Simulation summary

Crystal & Symmetry & Case & Method & Remark & Result \\
\hline
α-cristobalite SiO2(101) with 4.9 single silanols per nm² & - & O atom (in H3O2Si; bonded to H and O; accepting an H bond from O, donating an H bond to O) of the adsorbed product of the step O-SiH3* + H2O2 → O-SiH2(OOH)* + H2 (earlier: SiH3(NiPr2) binds at O-H and loses NiPr2 as HNiPr2), coverage 0.61 per nm² & PBEsol ΔSCF on r2SCAN+rVV10 geometries & not checked against measurements; the product may have lower forms; less sure, as electrons probably drifted into a level that the hole pulls down & O 1s core-level shift with respect to O bound to H and another O in gaseous H$_{2}$O$_{2}$ -1.47 eV \\
monoclinic HfO$_{2}$ & P2$_{1}$/c, #14 & $\mathrm{Va_{O}}$–$\mathrm{La_{Hf}}$ complex, charge -1, on the O site with 3 Hf at 2.04 to 2.14 Å, atom: O with 2 Hf at 1.98 to 2.08 Å and 1 La at 2.24 Å, 2.2 Å from the defect & PBEsol ΔSCF on r2SCAN geometries & such values missed their lab check & O 1s binding energy shift with respect to the corresponding site in the pristine bulk -0.57 eV; O 1s BE shift referenced to the mean over O sites in the pristine host -0.81 eV \\